Calculated properties

Q: What does r²SCAN give for the complex formed by a cobalt monovacancy and the niobium interstitial (V_Co–Nb_i) in CoSi2 (cobalt disilicide) in No. 225 (in a hole beside the vacant site) (remark: not checked against measurements)?
A: The formation energy relative to that of off-center Nb on Co's site is -0.28 eV, the formation energy relative to that of Nb's most stable site (extreme Co-rich limit, where a native defect costs no energy) is 1.53 eV, the formation energy relative to that of Nb's most stable site (extreme Si-rich limit, where a native defect costs no energy) is 0.59 eV and the formation energy relative to that of Nb's most stable site (chemical potentials midway between their two extremes) is 1.06 eV.